At the r2SCAN level, C_Ge-Sb_Ge in alpha-germanium (at the measured lattice, charge +1, atom: C with 3 Ge at 2.10 Å and 1 Sb at 2.27 Å, part of the defect) shows a C Bader charge q (ground state) of -1.15 e.

At the ωB97X-D3(BJ) level, gaseous GeCl2(NEt2)⁻ (singlet, anion of: dichloro(diethylamido)germanium) shows an E_ZPE of 3.837 eV.

According to B2GP-PLYP-D3(BJ)//ωB97X-D3(BJ), the gas-phase dissociative electron attachment e⁻ + BH2Me → BHMe⁻ + H (remark: not checked against measurements) has a 0 K thermochemical threshold energy of 4.48 eV.

According to HSE06 on r2SCAN geometries, an O atom (bonded to 1 In, 1 Ga and 1 Zn; 2.80 Å from the defect) at an O vacancy holding two H (charge +2; as one H on metal and a hydroxyl; the missing O was bonded to 2 In and 2 Zn; nearest metals Zn at 1.8 Å, In at 2.1 Å, In at 2.4 Å, Zn at 3.0 Å and Ga at 3.4 Å) in amorphous In-Ga-Zn oxide (In:Ga:Zn = 1:1:2) (remark: such values missed their lab check; a learned potential made the glass) has a nuclear quadrupole coupling constant C_Q of ¹⁷O of 4.51 MHz.